Na2BeSiO4 (Pc) by DFT-PBEsol -> mean distance between the sodium site and the 4 closest atoms 2.328 angstrom